DFT results

crystal  space group  functional  result
MnTaZr<sub>2</sub>  No. 99  r2SCAN  net spin moment 0.0 Bohr magnetons per atom
CuNi<sub>2</sub>Zr<sub>2</sub>  No. 71  r2SCAN  real part of the dielectric constant at a wavelength of 633 nm -2.9; imaginary permittivity ε″ at 633 nm 23